First-principles data

crystal, symmetry, method, calculated smallest direct gap [eV]
VRhSn, F-43m, GLLB-SC, 1.139